Q: What does harmonic transition-state theory on RPBE//rev-vdW-DF2 give for Al(CH3CH(CH2)CH3)F* decomposition to AlF* and CH3CH(CH2)CH3* on the Al termination of Al3Ti(110)?
A: The decadic logarithm of the forward rate coefficient in s⁻¹ at 200 °C is 7.4, the decadic logarithm of the forward rate coefficient in s⁻¹ at 300 °C is 8.3, the decadic logarithm of the forward rate coefficient in s⁻¹ at 400 °C is 9.0 and the log10 kb (s⁻¹ per site, unit coverages) at 300 °C is 12.0.

Q: What does DFT-HSE06 give for the Sn-vacancy pair (Sn_Si–V_Si) in diamond cubic Si (Fd-3m) (charge +1, spin 1/2, about C2h symmetry, nucleus: Si with 4 Si at 2.35 to 2.36 Å, 3.89 Å from the atom with the most spin, mean of 4 alike) (remark: sensitive to the k-mesh; the isotropic part lacks core polarization)?
A: The ²⁹Si Fermi contact term is -8.46 MHz and the ²⁹Si anisotropic HFCC A_aniso (A∥ = A_iso + 2A_aniso) is -2.96 MHz.

Q: What does HSE06 on r2SCAN geometries give for an O atom (bonded to 1 Ga and 3 Zn at 1.91 to 2.07 Å) in a-InGaZnO (In:Ga:Zn = 1:3:6) (quenched sample no. 2, free of defects) (remark: such values missed their lab check; a learned potential made the glass)?
A: The ¹⁷O quadrupolar coupling constant C_Q is -2.74 MHz.

Task: estimate the r2SCAN-D4//ωB97X-D3(BJ) result for the reactant complex of the gas-phase reaction HfI4 + cyclo[OSiH2OSiH2] → Hf(OSiH2OSiH2I)I3 (singlet; second reactant: a molecular model of a siloxane ring of two Si; surface modeled: silica) (remark: not checked against measurements).
Answer: enthalpy at 298 K with respect to the infinitely separated reactants -74.8 kJ mol⁻¹

Task: estimate the DFT-HSE06 result for diffusion of the Ge_Al-V_Al complex in w-AlN (path: the lowest for long-range travel within one plane, charge -2) (remark: a rival form or path lies close; not checked against measurements).
Answer: minimum eigenvalue of ΔPij = Pij(saddle) − ⟨Pij(ground state)⟩, averaged over orientations, P being the elastic dipole tensor (positive for expansion) -12.9 eV, second-largest eigenvalue of the migration dipole tensor P_sad − ⟨Pgs⟩, ground state averaged over its orientations, positive sign for dilation 0.2 eV and ΔP_max, largest principal elastic dipole of the transition state after subtracting the orientation-averaged ground-state dipole (positive for dilatation of the crystal) 5.8 eV

Q: What does one-shot HSE06 on r2SCAN+rVV10 orbitals and geometries give for a free-standing (010) slab of polar orthorhombic (Pca21) Hf0.5Zr0.5O2 with 7 cation layers (Ps along c, interleaved Hf and Zr atomic layers, nothing adsorbed) (remark: not checked against measurements; the k-mesh can miss a band edge)?
A: The ionization potential (IP) at the face with the higher vacuum level is 8.16 eV, the IE (lower-E_vac face) is 8.09 eV, the E_vac − E_CBM at the surface with the higher vacuum level is 3.04 eV, the electron affinity Eea of the termination with the lower vacuum energy is 2.97 eV and the calculated band gap (counting any surface states) is 5.12 eV.

Task: estimate the transition-state theory on optB88-vdW//r2SCAN+rVV10 result for the reaction [C2H3O2]* + HfCp(NMe2)3 → NMe2* + [C2H3O2]Hf(C5H5)(NMe2)2* (HfCp(NMe2)3 = (cyclopentadienyl)tris(dimethylamido)hafnium) at a full inhibitor layer of acetic acid (bound by AcOH + OH* → C2H3O2* + H2O; 6.7 per nm²), less one molecule per cell, on amorphous HfO2 with 6.7 OH per 100 Å² of surface (in-plane cell area 1.19 nm², pressure of the gas 10 Pa) (remark: not checked against measurements; one patch of a glass that a learned potential made; with estimated vibrations).
Answer: decadic logarithm of the rate coefficient in s⁻¹ for reaction out of the adsorbed state at 250 °C -16.8

Task: estimate the r2SCAN + dilute-defect thermodynamics result for ZrAl (Cmcm) (0.2 at.% excess Al) (remark: this method missed its lab check on diffusion in compounds).
Answer: effective Arrhenius activation energy at 300 °C for vacancy-mechanism diffusion along [010] via V_Zr, vacancy formation included 4.61 eV, effective Arrhenius activation energy at 300 °C for interstitial diffusion of Al along [010], defect formation included 3.69 eV and effective Arrhenius activation energy at 300 °C for interstitial diffusion of Zr along [010], defect formation included 5.59 eV